Computed values

With DFT-r2SCAN, we obtain for an O atom (bonded to 2 In and 2 Zn; 2.64 Å from the defect) at an O vacancy holding one H (charge +1; as H on metal; the missing O was bonded to 2 In and 2 Zn; nearest metals Zn at 1.9 Å, In at 2.0 Å, Zn at 2.3 Å, In at 2.4 Å and Ga at 3.4 Å) in a-InGaZnO₄ (cooling rate 3 K/ps) (remark: not checked against measurements; a learned potential made the glass; without the cell's charged background, about 0.2 eV higher per unit of positive charge; with the core hole its sign may differ) an initial-state O 1s binding-energy shift (relative to its element's mean in the defect-free film) of 0.46 eV and an initial-state O 1s binding-energy shift (relative to the same atom without the defect) of 0.38 eV.
With PBEsol (partly with r2SCAN force constants) + T-matrix and Boltzmann transport, we obtain for the phosphorus interstitial (Pᵢ) in diamond-cubic Ge (q = -1, n_def = 1 × 10²⁰ cm⁻³, no scattering by free carriers) (remark: the same calculation in r2SCAN missed its lab check on dopants that give free carriers; rough, as its electronic state depends on the k-points; the host's gap nearly or wholly closes in this functional; rough, as an atom is too loosely held to be harmonic; sensitive to a small gap between the defect's levels) a lattice thermal conductivity at 200 K of 29.4 W/(m K), a lattice thermal conductivity at 400 K of 17.8 W/(m K) and a lattice thermal conductivity at 600 K of 12.8 W/(m K).